Calculations on a Ga atom (bonded to 4 O at 1.83 to 1.93 Å) in InGaZnO₄ in a low-density amorphous state at 5.53 g/cm³ (quenched structure 5, no defects) with LAK on r²SCAN geometries (remark: such values missed their lab check; a learned potential made the glass) yield a ⁷¹Ga quadrupole coupling constant (C_Q) of 14.9 MHz.